Computed values

When Sc2CH2 (space group I-4m2) is calculated with WC, the calculated energy gap is 0.85 eV.

When TiCoNi2Al2 (space group P3m1) (+2% biaxial strain in the (0001) plane) is calculated with LDA (VWN), the calculated energy gap is 0.00 eV.

We ran r2SCANh on Hf2ZrTiO8 (space group Amm2) and found that its calculated energy gap is 3.96 eV.

We ran PBE+D3(BJ) on CdZnS<sub>2</sub> (space group P3m1) ((0001) plane strained biaxially by -4.5%, remaining dimensions unchanged) and found that its calculated energy gap is 1.29 eV.

We ran GLLB-SC on A-type Y2O3 (space group P-3m1) (+4.5% shear strain between [11-20] and [0001]) and found that its calculated energy gap is 7.53 eV. In the lab, unstrained Y2O3 (Ia-3) shows a band gap of 5.6 eV (approximate).

We ran HSE06 on FeSeO<sub>4</sub> (space group Cmcm) (remark: not the ground state) and found that its calculated energy gap is 0.00 eV.

We ran PBEsol on AgCrS<sub>2</sub> (space group R3m) and found that its calculated energy gap is 0.49 eV.

We ran r2SCAN on B2 CdY (space group Pm-3m) and found that its calculated energy gap is 0.00 eV.

We ran LDA on WNbS4 (space group P21/m) (at 6 GPa) and found that its calculated energy gap is 0.00 eV.

We ran TASK on ilmenite CoSnO3 (space group R-3) (on the lattice of MnSnO3) and found that its calculated energy gap is 0.86 eV.

When Ag2GaAlS4 (space group I-4) is calculated with HSE06@PBE, the calculated energy gap is 2.52 eV.

When Li2AuSn (space group F-43m) is calculated with WC, the calculated energy gap is 0.00 eV.

When MgZnO<sub>2</sub> (space group P3m1) (6 GPa) is calculated with GW (G₀W₀@PBE), the calculated energy gap is 3.76 eV. In experiments on Mg0.5Zn0.5O (alloy), the band gap is 4.5 eV (film).

We ran vdW-DF2 on Mg<sub>2</sub>Zn<sub>3</sub>O<sub>5</sub> (space group R3m) (8 GPa) and found that its calculated energy gap is 1.66 eV. Measurements on Zn0.6Mg0.4O (alloy, wurtzite, P63mc) find an optical gap of 4.35 eV (film, 298 K, approximate, excitonic absorption edge, barrier layers, optical transmittance).

When CdZn<sub>2</sub>Sb<sub>2</sub> (space group P-3m1) is calculated with r2SCAN, the calculated energy gap is 0.00 eV.

When As2Sb2S3Se3 (space group R3m) (at 1 GPa) is calculated with optB88-vdW, the calculated energy gap is 0.30 eV.

We ran TPSS on a 2D form of ScGe<sub>2</sub>SbS<sub>5</sub> (biaxial strain ε<sub>∥</sub> = +1%) and found that its calculated energy gap is 0.90 eV.

We ran PBEsol on AgCuRu (space group P3m1) and found that its calculated energy gap is 0.00 eV.

When SnZnTe<sub>2</sub> (space group Pmn2<sub>1</sub>) is calculated with LDA, the calculated energy gap is 0.24 eV.

When hexagonal ZnS ((0001) plane strained biaxially by +2%) is calculated with GW (G₀W₀@PBE), the calculated energy gap is 3.04 eV. In the lab, unstrained ZnS (2H, P63mc) shows a band gap of 3.91 eV (2 K, gap at Gamma).

When Na<sub>2</sub>VNO<sub>6</sub> (space group R32) (constrained to the Na<sub>2</sub>NbNO<sub>6</sub> lattice) is calculated with PBEsol, the calculated energy gap is 1.79 eV.

We ran PBE on ReMoO<sub>6</sub> (space group P4/mmm) ((001) plane strained biaxially by +2.4%, remaining dimensions unchanged) and found that its calculated energy gap is 0.00 eV.

We ran LDA on Mn2OS (space group R-3m) (spins alternating (10-11) planes) and found that its calculated energy gap is 0.57 eV.

We ran HSEsol on a sheet of SnSe2 and found that its calculated energy gap is 1.47 eV.

We ran GW (G₀W₀@PBE) on SnGeSi<sub>6</sub> (space group P-42m) and found that its calculated energy gap is 0.55 eV.

When wurtzite GaAs ((0001) plane strained biaxially by +1.5%) is calculated with HSE06, the calculated energy gap is 1.15 eV. When unstrained GaAs (phase not stated) is measured, the band gap is 1.43 eV (near room temperature).

When Ge<sub>2</sub>CO<sub>2</sub> (space group I-4m2) ((001) plane strained biaxially by -3%) is calculated with HSE06@PBE, the calculated energy gap is 2.90 eV.

We ran PBEsol on B<sub>2</sub>AlP<sub>2</sub>As (space group P3m1) and found that its calculated energy gap is 0.47 eV.

We ran PBE on 19H-SiC (space group P3m1) and found that its calculated energy gap is 1.96 eV. As measured, SiC (4H, P63mc) has a band gap of 3.26 eV (below 5 K).

When In<sub>4</sub>PAs<sub>2</sub>Sb (space group Cm) ((001) plane strained biaxially by -0.75%) is calculated with revPBE+D3(BJ), the calculated energy gap is 0.00 eV.

We ran HSE06@PBE on SrPbHf<sub>2</sub>S<sub>6</sub> (space group Amm2) and found that its calculated energy gap is 1.93 eV.

We ran WC on ScFeO3 (space group R-3) (on the lattice of GaFeO3) and found that its calculated energy gap is 0.91 eV.